Formula; System; Functional; Remark; Anharmonic wavenumber (Morse estimate) [cm-1]
α-cristobalite SiO2(101) with 4.9 single silanols per nm²; "band of the O-H stretch of hydrogen-bonded OH bonded to Si (the higher in wavenumber of 2 such; one mode per cell) at the reacting site after the step O-H* + RuCpEt(CO)2 → O-Ru(C5H5)(CO)2* + C2H6, 1.6 nm² cell"; r2SCAN+rVV10; "such values missed their lab check in r2SCAN+rVV10; the product may have lower forms; rough for a hydrogen-bonded group"; 3418